First-principles data

r²SCAN gives BaMg2Hf2O7 (space group I4/mmm) (at 300 K) a lattice thermal conductivity of 4.0 W/(m K), an isotopically pure lattice thermal conductivity of 4.0 W/(m K), a lattice thermal conductivity in 100 nm grains of 3.2 W/(m K), a lattice thermal diffusivity of 1.5 mm²/s, an isochoric heat capacity of 2.60 MJ/(m³ K) and a heat capacity weighted anharmonic linewidth percent of frequency of 4.2.
r²SCAN gives PdZrF6 (space group P-31c) (at 300 K) a lattice thermal conductivity of 2.6 W/(m K), an isotopically pure lattice thermal conductivity of 2.6 W/(m K), a lattice thermal conductivity in 100 nm grains of 2.2 W/(m K), a lattice thermal diffusivity of 1.1 mm²/s, an isochoric heat capacity of 2.44 MJ/(m³ K) and a heat capacity weighted anharmonic linewidth percent of frequency of 3.8.
r²SCAN predicts that CaGa2As2 (space group P63/mmc) (at 600 K) has a lattice thermal conductivity of 3.5 W/(m K), an isotopically pure lattice thermal conductivity of 3.5 W/(m K), a lattice thermal conductivity in 100 nm grains of 2.7 W/(m K), a lattice thermal diffusivity of 2.0 mm²/s, an isochoric heat capacity of 1.78 MJ/(m³ K) and a heat capacity weighted anharmonic linewidth percent of frequency of 2.2.
r2SCAN+rVV10 gives SiSe2 (space group I-42d) (at 600 K) a lattice thermal conductivity (a) of 3.0 W/(m K), a lattice thermal conductivity (b) of 3.0 W/(m K) and a lattice thermal conductivity (c) of 3.6 W/(m K).